Simulation summary

Q: What does LAK on r²SCAN geometries give for a Zn atom (bonded to 4 O at 1.90 to 2.09 Å) in a-InGaZnO4 at a low density of 5.53 g/cm³ (defect-free, quenched sample 8) (remark: such values missed their lab check; a learned potential made the glass)?
A: The quadrupole coupling C_Q of ⁶⁷Zn is 35.9 MHz.